First-principles data

SevenNet-l3i5 (machine-learned potential) gives Ti₂Nb₃ZrN₆ in P3m1, no. 156 an elastic tensor component C44 of 125.6 GPa.

vdW-DF-C09 gives Pt₄S₃Se₃Te₂ in Pm, no. 6 ([100] axis strained uniaxially by +1.5%) an atomic volume of 20.7 Å³/atom.

GGA-PBEsol predicts that Nb₂CoCuSn₂ in P3m1, no. 156 ([11̄00] axis strained uniaxially by +3%) has a mean density of states in a window of roughly ±0.2 eV centred on E_F of 0.821 states/eV per atom, a strain energy per atom of 5.329 meV/atom and a uniaxial stress σ (positive in tension) of 3.040 GPa.

GGA-PBE gives TaTiCo₆ in P4/mmm, no. 123 a mass per unit volume of 10.11 g/cm3, a mean nearest-neighbor separation of 2.550 Å, a lattice constant a of 3.632 Å, a lattice parameter c of 7.251 Å and an average Ti-site bond length (12 nearest neighbors) of 2.552 Å.

DFT-LDA predicts that a two-dimensional crystal of Bi₂SeTe₂ has an IP of 5.54 eV.

GGA-PBE gives MgZnNI in R3m, no. 160 (at a pressure of 4 GPa) a lattice constant a of 3.472 Å, a lattice parameter c of 19.01 Å, a mass per unit volume of 5.788 g/cm3, a mean nearest-neighbor separation of 2.386 Å, a minimum distance from Zn to its nearest neighbors of 2.174 Å and a longest center-to-vertex distance in the Zn coordination polyhedron of 2.174 Å.

MACE-MPA-0 (machine-learned potential) gives CdSnO₂ in P4mm, no. 99 (remark: doubtful: it includes the strain energy of another functional's geometry) an enthalpy of formation of -1.11 eV per atom.

GGA-PBEsol predicts that SnSiO₄ in Cmmm, no. 65 (+2% (001) biaxial strain, out-of-plane dimension fixed) has a mean nearest-neighbor separation of 1.865 Å, a minimum distance from Si to its nearest neighbors of 1.802 Å and a longest center-to-vertex distance in the Si coordination polyhedron of 1.874 Å.

HSE06@PBE predicts that In₂GaAlO₆ in R3, no. 146 has a theoretical band gap of 3.53 eV.

PBE+D3(BJ) predicts that NbWV₂Se₈ in P3m1, no. 156 (at a pressure of 6 GPa) has a lattice constant a of 3.254 Å, a lattice parameter c of 23.77 Å, a mass per unit volume of 7.701 g/cm3, a mean nearest-neighbor separation of 2.494 Å and an average V-site bond length (6 nearest neighbors) of 2.453 Å.

GGA-PBEsol predicts that half-Heusler TaFeSb in F-43m has an enthalpy of formation of -0.36 eV per atom.

GGA-PBEsol predicts that WNbSiGe in Pmm2 has a mean density of states in a window of roughly ±0.2 eV centred on E_F of 0.531 states/eV per atom.

DFT-LDA predicts that CdSnI₄ in C2/m, no. 12 (remark: doubtful) has a m_e* of 0.70 mₑ.

GGA-PBE predicts that Cr3Ni20B6 in Fm-3m has an enthalpy of formation of -0.22 eV per atom.

GGA-PBE predicts that CsRbHfF₆ in P3m1, no. 156 ([112̄0] axis strained uniaxially by +2%) has an atomic volume of 20.1 Å³/atom.

GGA-PBE gives a sheet of InSe a lattice constant a of 4.109 Å, a b of 11.26 Å, a mean nearest-neighbor separation of 2.686 Å and a vertical distance between the top and bottom atoms of 3.391 Å.

PBE+U gives Ba3CoMnO6 in R-3c a magnetization M of 0.36 μB/atom.

rVV10 predicts that a two-dimensional crystal of WMoO₆ (biaxial strain ε_∥ = +4.5%) (remark: doubtful) has an IP of 9.13 eV.

PBE+D3(BJ) predicts that Zn₂SeS in P4̄m2, no. 115 (+2% equibiaxial strain in (001)) has a strain energy per atom of 3.672 meV/atom and a half-trace of the in-plane stress tensor (compression negative) of 1.521 GPa.

GGA-PBEsol gives CsNbS₃ in Pm3̄m, no. 221 an enthalpy of formation of -1.03 eV per atom.

MACE-MPA-0 (machine-learned potential) gives In₃GaAs₃P in Amm2, no. 38 an elastic-constant Debye temperature T_D of 241.6 K.

PET-OMat-S (machine-learned potential) predicts that Ni₄Cd₃Ge₃ in P2/m, no. 10 has an enthalpy of formation of -0.12 eV per atom.

GGA-PBEsol gives Mg₂Cd₂Te₃Se in C2, no. 5 (-0.5% equibiaxial strain in (001)) a harmonic average of the effective mass of holes over crystal directions of 0.279 mₑ, a strain energy per atom of 0.292 meV/atom and a half-trace of the in-plane stress tensor (compression negative) of -0.249 GPa.

rSCAN predicts that Bi₂InGaO₆ in P6̄m2, no. 187 (remark: doubtful: it includes the strain energy of another functional's geometry) has an enthalpy of formation of -1.55 eV per atom.

MACE-MPA-0+D3(BJ) (machine-learned potential) predicts that ZnCdTe₂ in P4̄m2, no. 115 (at a pressure of 1.5 GPa) has an atomic volume of 30.8 Å³/atom.

GGA-PBEsol predicts that Hf₅NbN₆ in P3̄m1, no. 164 (-0.5% equibiaxial strain in (0001)) has a mean density of states in a window of roughly ±0.4 eV centred on E_F of 0.316 states/eV per atom.

GGA-PBEsol predicts that Ga₃PAs₂ in Imm2, no. 44 (cell parameters taken from In₃PAs₂) has a lowest ω_opt(Γ) (< 0 if imaginary) of 80.79 1/cm.

GGA-PBE predicts that In₂Al₂N₃As in Cm, no. 8 ([010] axis strained uniaxially by -1.2%) has a theoretical band gap of 0.00 eV.

GGA-PBE gives Co₃Pt₃Al₂ in Fmmm, no. 69 (AFM stacking of FM (001) layers) a magnetization M of 0.00 μB/atom.

GGA-PBEsol predicts that MgCd₃Zn₄O₈ in P3m1, no. 156 (-2% equibiaxial strain in (0001)) has an atomic volume of 13.1 Å³/atom.

r²SCAN predicts that HfZrSe₄ in P2₁/m, no. 11 (uniaxial [100] strain of -3%, laterally clamped) has a harmonic average of the effective mass of holes over crystal directions of 0.319 mₑ, a strain energy per atom of 8.707 meV/atom and a uniaxial stress σ (positive in tension) of -3.993 GPa.

r²SCAN predicts that CoNiGe₂ in Pmn2₁, no. 31 (sheared by +6.75% between the [001] and [010] axes) has a mean nearest-neighbor separation of 2.311 Å, a minimum distance from Co to its nearest neighbors of 2.275 Å and a longest center-to-vertex distance in the Co coordination polyhedron of 2.915 Å.